{"formula": "CsLa2SbTe2", "sg": "P-3m1", "xc": "r2SCAN+rVV10", "ρ [g/cc]": 5.44, "E_hull (compound itself excluded from the hull) [meV per atom]": 6, "cohesive energy per atom [eV per atom]": 4.51}
{"formula": "Cu2Pr4Te3", "sg": "C2/m", "xc": "r²SCAN", "ρ [g/cc]": 6.87, "total DOS at the Fermi energy [per eV per atom]": 0.54}
{"formula": "NbO16Sc2Si4Ta", "sg": "P-4m2", "xc": "r²SCAN", "ρ [g/cc]": 4.89, "cohesive energy per atom [eV per atom]": 6.79}
{"formula": "CMoW", "sg": "P21/c", "xc": "r²SCAN", "ρ [g/cc]": 13.00, "E_hull (compound itself excluded from the hull) [meV per atom]": 44, "cohesive energy per atom [eV per atom]": 7.15, "total DOS at the Fermi energy [per eV per atom]": 0.50}
{"formula": "AgO6Ta2", "sg": "Pbcn", "xc": "r²SCAN", "ρ [g/cc]": 8.44, "E_hull (compound itself excluded from the hull) [meV per atom]": 59, "cohesive energy per atom [eV per atom]": 6.38}
{"formula": "ordered Ta7Te3.5Se9.5", "sg": "P1", "xc": "r²SCAN", "ρ [g/cc]": 8.83, "E_hull (compound itself excluded from the hull) [meV per atom]": 21, "cohesive energy per atom [eV per atom]": 5.16}
{"formula": "Ca3NPd", "sg": "Pm-3m", "xc": "r²SCAN", "ρ [g/cc]": 3.67, "E_hull (compound itself excluded from the hull) [meV per atom]": 58, "cohesive energy per atom [eV per atom]": 3.78, "total DOS at the Fermi energy [per eV per atom]": 0.47}
{"formula": "M'-YTaO4", "sg": "P2/c", "xc": "r²SCAN", "ρ [g/cc]": 7.53, "E_hull (compound itself excluded from the hull) [meV per atom]": -67, "cohesive energy per atom [eV per atom]": 7.47, "experiment": "YTaO4 (M' monoclinic, P2/c): density = 7.55 g/cm³ (lightly doped phosphor)"}
{"formula": "CaTi2O5", "sg": "Cmcm", "xc": "r²SCAN", "ρ [g/cc]": 3.56, "E_hull (compound itself excluded from the hull) [meV per atom]": 74, "cohesive energy per atom [eV per atom]": 6.54}
{"formula": "AuNbTi", "sg": "P4/nmm", "xc": "rev-vdW-DF2", "ρ [g/cc]": 10.92, "E_hull (compound itself excluded from the hull) [meV per atom]": 0, "total DOS at the Fermi energy [per eV per atom]": 0.94}
{"formula": "vanadium(IV) fluoride (VF4)", "sg": "Pmna", "xc": "r2SCAN+U+rVV10", "ρ [g/cc]": 3.48, "E_hull (compound itself excluded from the hull) [meV per atom]": 11, "experiment": "VF4 (P21/m): density = 3.15 g/cm³"}
{"formula": "LaBiW2O9", "sg": "C2/c", "xc": "r²SCAN", "ρ [g/cc]": 6.41, "E_hull (compound itself excluded from the hull) [meV per atom]": 36, "cohesive energy per atom [eV per atom]": 6.15}
{"formula": "AgGaHg2S4", "sg": "I-42m", "xc": "r²SCAN", "ρ [g/cc]": 6.19, "E_hull (compound itself excluded from the hull) [meV per atom]": 18, "cohesive energy per atom [eV per atom]": 2.73}
{"formula": "bismuth orthoniobate (BiNbO4)", "sg": "P2/c", "xc": "r²SCAN", "ρ [g/cc]": 7.66, "E_hull (compound itself excluded from the hull) [meV per atom]": 15, "cohesive energy per atom [eV per atom]": 5.61, "experiment": "BiNbO4 (phase not stated): density = 7.297 g/cm³ (from XRD lattice parameters)"}
{"formula": "Li2MnN", "sg": "P6/mmm", "xc": "r²SCAN", "ρ [g/cc]": 3.07, "E_hull (compound itself excluded from the hull) [meV per atom]": 0, "cohesive energy per atom [eV per atom]": 3.30, "total DOS at the Fermi energy [per eV per atom]": 0.14}
{"formula": "GeNbVTe4", "sg": "P21", "xc": "r2SCAN+rVV10", "ρ [g/cc]": 6.70, "E_hull (compound itself excluded from the hull) [meV per atom]": 66, "cohesive energy per atom [eV per atom]": 4.10}